r²SCAN predicts that Rb2HgSn (space group Cmcm) has a volume of 41.9 Å³/atom.

r²SCAN gives Ca4O3 (space group Pmmn) a volume of 17.2 Å³/atom.